Calculated properties

At the PBEsol level, a thin film exposing the (001) face of Sn2RhCa (approximately 15 Å thick) shows a work function of 4.06 eV.
According to MS0, a neutral Pt vacancy (next to 4 Ir and 8 Pt) in Ir4Pt5 in I4/mmm (27-atom cell) has a density of states within about 0.4 eV of the Fermi level of 1.254 states/eV per atom.
According to PBEsol+SOC, a (001) slab of NiPd2VGe2 in P21/m, monoclinic (film 7.2 angstroms in thickness) has a surface energy of 1.97 J/m2.
According to r2SCAN, a neutral V vacancy in Ti2VCN2 in I4mm (30-atom cell) has a density of states within about 0.4 eV of the Fermi level of 0.328 states/eV per atom.
According to PBEsol, a (101) slab of praseodymium oxytelluride (Pr2O2Te) in I4/mmm, tetragonal (film 7.6 angstroms in thickness) has a mean distance to the nearest neighbour of 2.412 Å, a distance between the film's outermost nuclei of 5.896 Å and a shortest distance between two atoms of 2.162 Å.
At the r2SCAN level, Zn-site Nb (Nb(Zn)) in IGZO (InGaZnO4) in R3m, rhombohedral (substituted fraction x = 1/4) shows a substitution energy of 0.82 eV.
At the HISS level, the (101) surface of Ti5WCo4 in P4/mmm (11.8 Å film) shows a computed band gap of 0.00 eV.
According to LDA, a (010) slab of CoLaC in P21/c, monoclinic (film 12.5 angstroms in thickness) has a work function of 2.80 eV.
At the HSE06 level, a (11-20) slab of InCu2IrSc4 in R-3m, rhombohedral (film 9.3 angstroms in thickness) shows a computed band gap of 0.00 eV.
According to r2SCAN, the (100) surface of AgPb2ClBr4 in C2/m (5.9 Å film) has an ionization energy of 6.11 eV.
According to MACE-MPA-0 (machine-learned potential), Bi4CuCdS8 in C2/m, monoclinic (remark: doubtful: the cell and its end members may not have kept one structure) has an energy of mixing from CuBi2S4 and CdBi2S4 in the C2/m structure of 6.721 meV/atom.
According to WC, molybdenum diarsenide (MoAs2) in Cmc21, orthorhombic (remark: doubtful: it includes the strain energy of another functional's geometry) has a formation energy of -0.26 eV/atom.
At the PBEsol level, Mg-site Ag (Ag(Mg)) in magnesium telluride (MgTe) in F-43m, cubic (substituted fraction x = 1/27) (remark: doubtful) shows a net spin moment of the cell of 0.221 μB and a largest spin moment on one atom of 0.026 μB.
According to TASK, a (11-20) slab of Al4Cu3 in R-3m, rhombohedral (film 7.0 angstroms in thickness) has a work function of 4.30 eV.
According to r2SCAN, a (100) slab of SnCd2GeAs4 in I-42m, tetragonal (film 8.8 angstroms in thickness) has an electron affinity of 4.87 eV.
At the PBEsol level, Li-site Zn (Zn(Li)) in Ag3LiBr4 in I-42m, tetragonal (substituted fraction x = 1/4) shows a substitution energy of 2.84 eV.